Ba2CO4 in Pnma, No. 62
functional: r²SCAN
calculated density: 5.88 g/cm3
energy relative to competing phases: 45 meV per atom
E_coh per atom: 5.79 eV/atom

HgIn2Ge2Si3As4 in Cc, No. 9
functional: r²SCAN
calculated density: 5.45 g/cm3
energy relative to competing phases: 92 meV per atom
E_coh per atom: 3.28 eV/atom